DFT results

crystal, space group, system, functional, remark, result
hydrolysis of the Si–H bond of the silicon cluster model SiH(SiH₃)₂-H in water, -, "no further explicit waters, etchant at 1 mol/L, direct path with no adduct", LC-ωPBE-D3(BJ)/SMD//B3LYP-D4, this method missed its lab check; the change with temperature is unreliable, decadic logarithm of the Eyring–Polanyi rate per bond in s⁻¹ at 80 °C in neat water -15.1; decadic logarithm of the Eyring–Polanyi rate per bond in s⁻¹ at 160 °C in neat water -10.7
reaction Ir(C2H4)2(Cp)* + O* → Ir(cyclo[CCHCHCHCH])(C2H4)2* + OH* on Ir(211), -, -, harmonic transition-state theory on rev-vdW-DF2, this method missed its lab check on barriers, "log10 k_fwd (s⁻¹ per site, unit coverages) at 200 °C 3.5; log10 k_fwd (s⁻¹ per site, unit coverages) at 300 °C 5.3; log10 k_fwd (s⁻¹ per site, unit coverages) at 400 °C 6.6; base-10 logarithm of the per-site reverse rate constant in s⁻¹ at 300 °C and unit coverages -11.4"
cubic InP, "F4̄3m, #216", "in tension along [111], other stresses relaxed", RPBE, not checked against measurements, engineering tensile strain at peak stress 15 %
"H-passivated Si(001)-2×1, except at the reaction site, with a single subsurface C atom just below that site", -, "reaction Ge2H6(g) → GeH3* + GeH3* (dissociative adsorption) at the two atoms of one dimer (bare Si and bare Si), 2.36 nm² cell", HSE06-D3(BJ)//r2SCAN+rVV10 with a ωB97M-V cluster correction, r2SCAN+rVV10 missed its lab check on barriers; a lower path may exist, "surface reaction barrier from the adsorbed reactant, E_act 0.77 eV; transition state energy with respect to the isolated reactants 0.13 eV; barrier for the reverse reaction 2.96 eV; overall energy barrier (largest rise from any state to a later one) 0.77 eV"
isolated Pd⁰–Pt⁰ atom pair, -, "lowest electronic state found, relative to the separate atoms", scalar-relativistic Hartree-Fock, "not checked against measurements; lacks spin-orbit coupling, which matters here", interatomic potential at 1.8 Å 7.463 eV; interatomic potential at 2 Å 2.658 eV; interatomic potential at 2.2 Å 0.434 eV
perovskite SrTiO3 with 6 Y for Sr and 6 Al for Ti in 8 formula units, -, "one quasi-random cell, stress-free, space group Pm, pseudocubic axes a ≤ b ≤ c", DFT (PBEsol), not checked against measurements, "unit-cell dimension a 3.728 Å; cell parameter along the b axis 3.746 Å; c-axis lattice constant 3.767 Å; formula unit volume Vfu 52.60 Å³; mean angle subtended at a shared anion by adjacent octahedral cations 154.4 degrees; maximum absolute deviation of the lattice angles α, β, γ from 90° 1.1 degrees"
second transition state in the aqueous cleavage of the Si-O bond of Si(CH2Cl)(OH)2-OSiH3 (a cluster model of a low-k film or a silane's monolayer) by water, -, "3 further explicit waters, in pure water, associative path; at this point: H transfer", ωB97M-V/SMD//B3LYP-D4, -, Wiberg bond index of the Si–O bond to the leaving group 0.43; intrinsic atomic orbital (IAO) charge on the Si center 1.77 e; partial charge on the leaving oxygen from intrinsic atomic orbital analysis -0.90 e
free-standing (110) slab of polar orthorhombic (Pca21) HfO₂ with 8 cation layers, -, "polar axis c, with 5 H2O taken up on each face per 36 Å² cell", r2SCAN+rVV10, not checked against measurements; some molecules are loosely bound and turn easily; sensitive to the arrangement of H, "effective CN in cation plane 7, counted from the surface of higher vacuum energy 6.6; effective CN in cation plane 8, counted from the surface of higher vacuum energy 6.8"
trigonal Ta₂N, "P3̄1m, #162", "V_N–H complex, the lowest of the inequivalent N sites", r2SCAN meta-GGA, not checked against measurements, log10 of the vacancy concentration per host atom required to trap 50% of the H at 100 °C -9.8; log10 of the vacancy concentration per host atom required to trap 50% of the H at 400 °C -5.6; log10 of the vacancy concentration per host atom required to trap 50% of the H at 800 °C -3.7
amorphous ternary oxide containing indium and zinc in a mole ratio of 1 to 2, -, "O atom (bonded to 1 In and 3 Zn; 2.71 Å from the defect) at interstitial H (charge -1; as H on metal; nearest metals Zn at 1.6 Å, In at 2.0 Å, Zn at 2.3 Å, Zn at 2.8 Å and In at 3.3 Å)", HSE06 on r2SCAN geometries, such values missed their lab check; a learned potential made the glass; usually not the lowest form at this charge, NQCC C_Q for ¹⁷O -4.96 MHz
"m-ZrO₂(1̄11), clean surface", -, "etch step CH3Cl(g) → CH3 (on 1 O) + Cl (on 1 Zr) (CH3Cl breaking its C-Cl bond), 1.33 nm² cell", transition-state theory on HSE06-D3(BJ)//r2SCAN+rVV10, not checked against measurements, "lg(r/s⁻¹) per free surface site at 250 °C, starting from the gas at a pressure of 1 Torr -6.0; lg(r/s⁻¹) per free surface site at 600 °C, starting from the gas at a pressure of 1 Torr -2.7; common logarithm of the elementary-step rate constant in s⁻¹ at 25 °C, referenced to the adsorbed state -13.0; common logarithm of the elementary-step rate constant in s⁻¹ at 250 °C, referenced to the adsorbed state -2.0; common logarithm of the elementary-step rate constant in s⁻¹ at 600 °C, referenced to the adsorbed state 3.9"
tetragonal HfSiO₄, "I4₁/amd, #141", "oxygen divacancy (V_O–V_O), charge +1, spin 1/2, about C2v symmetry, nucleus: Si with 4 O at 1.62 to 1.65 Å, 5.43 Å from the atom with the most spin, mean of 2 alike", DD-PBE0 on HSE06 geometries, -, Voronoi atomic spin population ρ 0.003 electrons